Simulation summary

- V4O9(OH) [Aem2], transition: Néel: r2SCAN+U linear response molecular-field Néel point from a linear-response calculation 65 K, Curie-Weiss temperature from linear response -60 K, spin-wave bandwidth (linear response) 36 meV, spin-wave velocity vsw from linear-response theory 19.5 km s⁻¹
- InFe2Th2 [Cmmm, #65], transition: Néel: r2SCAN linear response molecular-field Néel point from a linear-response calculation 1444 K
- OsMg2TlO6 [C2, #5], transition: Néel: r2SCAN linear response molecular-field Néel point from a linear-response calculation 268 K, Curie-Weiss temperature from linear response -395 K, spin-wave bandwidth (linear response) 60 meV, spin-wave velocity vsw from linear-response theory 39.2 km s⁻¹
- Mn3CuLiTe4 [Pna2_1, #33], transition: Néel: r2SCAN linear response molecular-field Néel point from a linear-response calculation 317 K, Curie-Weiss temperature from linear response -394 K, spin-wave bandwidth (linear response) 42 meV, spin-wave velocity vsw from linear-response theory 12.4 km s⁻¹